First-principles data

[PBE+U] Dy6Gd4Si17 in Imm2: lattice parameter a = 8.341 Å, b-axis lattice constant = 19.31 Å, unit-cell edge length c = 6.699 Å
[DFT-PBEsol] HfVC in #156, same cell size and shape as TaVC: D(E) averaged from about 0.2 eV below to about 0.2 eV above EF = 1.019 states/eV per atom, mean magnitude of the group velocity on the Fermi surface = 2.506 10⁵ m/s
[DFT (LDA)] Ga7As6Sb in I-4m2 (remark: doubtful: it includes the strain energy of another functional's geometry): heat of formation = -0.3 eV atom⁻¹
[DFT-PBE] CdInAlO4 in #74, under biaxial strain of +2.4% in the (001) plane: lattice parameter a = 6.241 Å, b-axis lattice constant = 6.588 Å, unit-cell edge length c = 8.723 Å, volumetric mass density = 5.893 g/cm3, average distance from each atom to its closest neighbor = 2.031 Å, shortest center-to-vertex distance in the O coordination polyhedron = 1.919 Å
[MACE-MPA-0+D3(BJ) (machine-learned potential)] HfZr2SiO8 in C222: Voigt–Reuss–Hill shear modulus = 48.44 GPa, E_Hill = 133.6 GPa, Poisson's ratio (Hill) = 0.379, speed of sound (longitudinal, polycrystalline) = 6.684 km s⁻¹, polycrystalline transverse sound velocity = 2.954 km s⁻¹, Debye temperature (elastic) = 423.4 K
[PET-MAD-S 1.6 (machine-learned potential)] ordered TiS1.25Se0.75 in #156, P3m1 configuration, 15% heteroatomic pairs (remark: doubtful: it includes the strain energy of another functional's geometry): energy per atom referenced to the P3m1-ordered phase with 25% unlike pairs = -5.206 meV per atom
[DFT-PBE] AgCrSSe in #160: heat of formation = -0.4 eV atom⁻¹
[DFT-PBE] Tl4Ga4Se6TeS in #38: conduction-band effective mass = 0.36 m0
[PET-OMat-S (machine-learned potential)] In5PAs2Sb2 in #160, under biaxial strain of -1.5% in the (0001) plane: atomic volume = 31 A^3/atom
[r²SCAN+rVV10] ordered Hf0.5Zr0.5N in #123: atomic volume = 12 A^3/atom
[DFT-PBEsol] HfRuCoNi in #216: total magnetic moment per atom = 0.7 μB per atom
[r²SCAN+D3(BJ)] tetragonal SiS2: computed direct gap Eg,dir = 3.500 eV
[PET-OMAD-S (machine-learned potential)] FeCoAs2 in #31, under biaxial strain of +2.4% in the (001) plane: strain energy per atom = 13.76 meV per atom, mean biaxial stress (tension positive) = 6.916 GPa
[PBE0] La2O3 in #206, same cell size and shape as Gd2O3: computed energy band gap = 5.6 eV [experimental value: La2O3 (C-form, Ia-3): optical gap 5.6 eV (film, onset of strong absorption, UV absorption edge)]
[MACE-MPA-0 (machine-learned potential)] WHfO4 in #65, under biaxial strain of -1.2% in the (001) plane (remark: doubtful: it relaxed to a cell whose proportions differ from the given one's by over 8%): strain energy per atom = 2.728 meV per atom, mean biaxial stress (tension positive) = -2.913 GPa
[DFT (r2SCAN)] AgTa3O8 in #59 (remark: doubtful): directionally averaged hole effective mass (harmonic mean) = 3.500 m0
[PET-OMat-S (machine-learned potential)] Sc3InAlN5 in #44 (remark: without LO-TO splitting): top zone-centre optical mode = 662 cm-1
[DFT (LDA)] GeTaVS6, two-dimensional crystal, uniaxially strained in-plane by +6%, normal to a shortest lattice vector, remaining dimensions unchanged: electron affinity χ = 5.7 eV
[DFT-PBE] SnMgO2 in #129: lattice parameter a = 3.129 Å, unit-cell edge length c = 11.66 Å, volumetric mass density = 5.091 g/cm3, average distance from each atom to its closest neighbor = 2.157 Å
[DFT (r2SCAN)] Hf3TiNb2N6 in #164, under biaxial strain of +0.75% in the (0001) plane: atomic volume = 11 A^3/atom
[revPBE] Pb2HfTaO6 in #123: atomic volume = 14 A^3/atom
[DFT (LDA)] MnV2RuO6 in #146 (remark: doubtful: it includes the strain energy of another functional's geometry): heat of formation = -2.0 eV atom⁻¹
[PBE+D3(BJ)] CdZnP2S6 in #5, under biaxial strain of +1% in the (001) plane: lattice parameter a = 6.118 Å, b-axis lattice constant = 10.60 Å, unit-cell edge length c = 6.706 Å, volumetric mass density = 3.459 g/cm3, average distance from each atom to its closest neighbor = 2.160 Å, shortest center-to-vertex distance in the Zn coordination polyhedron = 2.564 Å
[DFT-PBEsol] Sr2HfSnS6 in P-3m1: volumetric mass density = 4.658 g/cm3, average distance from each atom to its closest neighbor = 2.650 Å, lattice parameter a = 6.725 Å, unit-cell edge length c = 6.051 Å, mean Hf-site bond distance (CN = 6) = 2.537 Å
[DFT (r2SCAN)] Tl2InBi3 in #164: D(E) averaged from about 0.2 eV below to about 0.2 eV above EF = 0.501 states/eV per atom
[r²SCAN+D4] cristobalite-type BPO4, uniaxial [100] strain of -0.5%: conduction-band effective mass = 0.56 m0
[DFT-PBE] Al3PN2 in #36, uniaxial [001] strain of -1.5%: conduction-band effective mass = 0.38 m0
[DFT (r2SCAN)] Na2PbO2 in #19: heat of formation = -1.4 eV atom⁻¹
[DFT (r2SCAN)] W3Ta3PtAg in #47, under biaxial strain of -0.75% in the (001) plane: D(E) averaged from about 0.2 eV below to about 0.2 eV above EF = 0.741 states/eV per atom, strain energy per atom = 2.133 meV per atom, mean biaxial stress (tension positive) = -2.750 GPa
[SevenNet-0 (machine-learned potential)] ZrPtS2Se2 in P2/m (remark: doubtful: it includes the strain energy of another functional's geometry): heat of formation = -0.8 eV atom⁻¹
[MACE-MPA-0 (machine-learned potential)] ordered In0.5Ga0.5Se, two-dimensional crystal, biaxial in-plane strain ε = +1.5%: lowest zone-center optical phonon frequency (negative if imaginary) = 48.93 cm-1
[DFT (LDA)] NbBi in I41md, +1.6% biaxial strain in the (001) plane, other dimensions held: strain energy per atom = 10.94 meV per atom, mean biaxial stress (tension positive) = 4.707 GPa